First-principles data

Q: What does r²SCAN with spin-orbit coupling give for Cu6Se8SiW (F-43m, cubic)?
A: The valley splitting energy at the top of the valence band with the r2SCAN meta-GGA is 0.000 meV.

Task: estimate the r²SCAN with spin-orbit coupling result for vacancy-ordered double perovskite Rb2HfBr6 (Fm-3m).
Answer: valley splitting energy at the top of the valence band with the r2SCAN meta-GGA 0.000 meV

Q: What does r²SCAN with spin-orbit coupling give for Bi2H3K5Sn2 (P3m1, trigonal)?
A: The valley splitting energy at the top of the valence band with the r2SCAN meta-GGA is 0.000 meV.

Q: What does r²SCAN with spin-orbit coupling give for CsTl3Te2 (P3m1)?
A: The valley splitting energy at the top of the valence band with the r2SCAN meta-GGA is 0.000 meV.

Q: What does r²SCAN with spin-orbit coupling give for BeLiSb (Pnma, orthorhombic)?
A: The valley splitting energy at the top of the valence band with the r2SCAN meta-GGA is 0.000 meV.

Q: What does r²SCAN with spin-orbit coupling give for BaGaHSn (P-3m1, trigonal)?
A: The valley splitting energy at the top of the valence band with the r2SCAN meta-GGA is 0.000 meV.

Task: estimate the r²SCAN with spin-orbit coupling result for AgLuPo2 (P3m1, trigonal).
Answer: valley splitting energy at the top of the valence band with the r2SCAN meta-GGA 0.000 meV

Task: estimate the r²SCAN with spin-orbit coupling result for rhombohedral AlBiO3 (R3c, rhombohedral).
Answer: valley splitting energy at the top of the valence band with the r2SCAN meta-GGA 26 meV

Q: What does r²SCAN with spin-orbit coupling give for CsBiTa2O7 (Pmc21)?
A: The valley splitting energy at the top of the valence band with the r2SCAN meta-GGA is 19 meV.

Q: What does r²SCAN with spin-orbit coupling give for CuGaISb (R3m, rhombohedral)?
A: The valley splitting energy at the top of the valence band with the r2SCAN meta-GGA is 0.000 meV.

Task: estimate the r²SCAN with spin-orbit coupling result for LiMgSb (P63mc, hexagonal).
Answer: valley splitting energy at the top of the valence band with the r2SCAN meta-GGA 0.000 meV

Q: What does r²SCAN with spin-orbit coupling give for Cd6O8Pd (Fm-3m, cubic)?
A: The valley splitting energy at the top of the valence band with the r2SCAN meta-GGA is 0.000 meV.

Task: estimate the r²SCAN with spin-orbit coupling result for AuSiP (R3m).
Answer: valley splitting energy at the top of the valence band with the r2SCAN meta-GGA 0.000 meV

Task: estimate the r²SCAN with spin-orbit coupling result for alpha-GeTe (R3m).
Answer: valley splitting energy at the top of the valence band with the r2SCAN meta-GGA 147 meV

Task: estimate the r²SCAN with spin-orbit coupling result for O6TeThZn (P312, trigonal).
Answer: valley splitting energy at the top of the valence band with the r2SCAN meta-GGA 74 meV